Calculations on cubic Al2Sc (space group Fd-3m) with PBEsol on rescaled r2SCAN geometries (remark: not checked against measurements) yield a bulk ballistic conductance per area at 300 K (along [1-10]) of 0.545 ×10¹⁵ S/m².
With PBEsol + non-self-consistent spin-orbit coupling on rescaled r2SCAN geometries, we obtain for tetragonal Ru2Al3 (space group I4/mmm) (remark: not checked against measurements) a bulk ballistic conductance per area at 300 K (along [1-10]) of 0.510 ×10¹⁵ S/m².
Calculations on tetragonal Al3Hf (space group I4/mmm) (Strukturbericht D0_22) with r²SCAN (remark: not checked against measurements) yield a bulk ballistic conductance per area at 300 K (along [1-10]) of 0.465 ×10¹⁵ S/m².
With RPBE on rescaled r2SCAN geometries, we obtain for cubic osmium monosilicide (OsSi) (space group Pm-3m) (remark: not checked against measurements) a bulk ballistic conductance per area at 300 K (along [1-21]) of 0.487 ×10¹⁵ S/m².
With r²SCAN, we obtain for tetragonal Os2Al3 (space group I4/mmm) (remark: not checked against measurements) a bulk ballistic conductance per area at 300 K (along [010]) of 0.534 ×10¹⁵ S/m².
Calculations on cubic tantalum(IV) carbide (TaC) (space group Fm-3m) with PBEsol on rescaled r2SCAN geometries (remark: not checked against measurements) yield a bulk ballistic conductance per area at 300 K (along [111]) of 1.15 ×10¹⁵ S/m².